Computed values

## hydroxylated MgO (111) facet (initially 13.1 bridging OH/nm²) at a surface uptake of 4.4 HCl/nm², A = 0.92 nm² per surface cell
r2SCAN+rVV10 results
remark: a rebuilt layer, which a real surface needn't reach
avg. Bader partial charge prior to modification, surface O binding 1 added H: -1.43 e
average Bader charge on surface O atoms with 1 added H, after surface modification: -1.39 e
initial mean bond distance to back-bonded Mg neighbors, intact bonds, for surface O that takes up 1 added H: 2.016 Å
post-modification average O–Mg back-bond distance (unbroken bonds) at surface O sites with 1 added H: 2.246 Å

## initially clean Rh(111) after adsorption of 16.1 Cl atoms per nm², A = 0.75 nm² per surface cell
r2SCAN+rVV10 results
remark: a rebuilt layer, which a real surface needn't reach; r2SCAN+rVV10's magnetism here may be an artefact
average Bader atomic charge before the modification, for lifted surface Rh bonded to 5 of the added Cl: -0.05 e
post-modification mean Bader charge, lifted surface Rh bonded to 5 added Cl: 0.97 e

## 4H-SiC(000-1) with one H per top C atom, after an uptake of 2.0 HF nm⁻², A = 0.98 nm² per surface cell
r2SCAN+rVV10 results
remark: a rebuilt layer, which a real surface needn't reach; on the hexagonally stacked one of this polytype's two terraces
avg. Bader partial charge prior to modification, surface Si binding 1 added F: 2.91 e
average Bader charge on surface Si atoms with 1 added F, after surface modification: 3.01 e
initial mean bond distance to back-bonded C neighbors, intact bonds, for surface Si that takes up 1 added F: 1.873 Å
post-modification average Si–C back-bond distance (unbroken bonds) at surface Si sites with 1 added F: 1.882 Å

## initially clean anatase TiO2(001) after adsorption of 3.1 HCl/nm², A = 1.28 nm² per surface cell
r2SCAN+rVV10 results
remark: a rebuilt layer, which a real surface needn't reach; the starting surface has a lower form
avg. Bader partial charge prior to modification, surface Ti binding 1 added Cl: 2.29 e
average Bader charge on surface Ti atoms with 1 added Cl, after surface modification: 2.29 e
initial mean bond distance to back-bonded O neighbors, intact bonds, for surface Ti that takes up 1 added Cl: 1.954 Å
post-modification average Ti–O back-bond distance (unbroken bonds) at surface Ti sites with 1 added Cl: 1.920 Å

## initially clean W(110) after adsorption of 3.5 S atoms per nm², A = 0.85 nm² per surface cell
r2SCAN+rVV10 results
avg. Bader partial charge prior to modification, surface W binding 1 added S: -0.07 e
average Bader charge on surface W atoms with 1 added S, after surface modification: 0.16 e
mean d(W–W) of intact back bonds, pre-modification, surface W receiving 1 added S: 2.717 Å
avg. W-W back bond length, modified surface, intact bonds, surface W with 1 added S: 2.725 Å

## In0.5Ga0.5As(110) + 11.0 Cl/nm² (adsorbed on the bare surface), A = 1.46 nm² per surface cell
r2SCAN+rVV10 results
remark: a rebuilt layer, which a real surface needn't reach; the alloy is an ordered stand-in
avg. Bader partial charge prior to modification, surface As binding 1 added Cl: -0.66 e
average Bader charge on surface As atoms with 1 added Cl, after surface modification: 0.60 e

## initially bare GaN(10-10), after replacing 2 N by 3 O at 4.1 places per nm², 0.99 nm² cell
r2SCAN+rVV10 results
avg. Bader partial charge prior to modification, surface Ga binding 2 added O: 1.65 e
average Bader charge on surface Ga atoms with 2 added O, after surface modification: 1.80 e
initial mean bond distance to back-bonded N neighbors, intact bonds, for surface Ga that takes up 2 added O: 1.943 Å
post-modification average Ga–N back-bond distance (unbroken bonds) at surface Ga sites with 2 added O: 1.912 Å

## OH/H2O-terminated AlN(0001) (3:1, one ligand on every top Al) after HCl adsorption at 6.0 nm⁻², A = 1.00 nm² per surface cell
r2SCAN+rVV10 results
remark: a rebuilt layer, which a real surface needn't reach; the polar slab has an unscreened field; the starting surface has a lower form
average Bader atomic charge before the modification, for lifted surface O bonded to 1 of the added H: -1.43 e
post-modification mean Bader charge, lifted surface O bonded to 1 added H: -1.23 e

## initially bare rutile-phase GeO2(110) with O replaced by Cl (2 Cl per O) at an areal density of 2.8 O nm⁻², A = 1.07 nm² per surface cell
r2SCAN+rVV10 results
remark: sensitive to the slab's thickness
avg. Bader partial charge prior to modification, surface Ge binding 1 added Cl: 2.54 e
average Bader charge on surface Ge atoms with 1 added Cl, after surface modification: 2.49 e
initial mean bond distance to back-bonded O neighbors, intact bonds, for surface Ge that takes up 1 added Cl: 1.907 Å
post-modification average Ge–O back-bond distance (unbroken bonds) at surface Ge sites with 1 added Cl: 1.901 Å

## diamond(111), with one H on each top C atom, after adsorbing 1.1 O per nm², A = 0.88 nm² per surface cell
r2SCAN+rVV10 results
avg. Bader partial charge prior to modification, surface C binding 1 added O: 0.02 e
average Bader charge on surface C atoms with 1 added O, after surface modification: 0.48 e
mean d(C–C) of intact back bonds, pre-modification, surface C receiving 1 added O: 1.532 Å
avg. C-C back bond length, modified surface, intact bonds, surface C with 1 added O: 1.539 Å

## initially bare Ge(100), with buckled dimers (p(2×2)), after adsorbing 1.6 S per nm², 1.28 nm² cell
r2SCAN+rVV10 results
remark: a rebuilt layer, which a real surface needn't reach
average Bader atomic charge before the modification, for lifted surface Ge bonded to 1 of the added S: 0.03 e
post-modification mean Bader charge, lifted surface Ge bonded to 1 added S: 0.60 e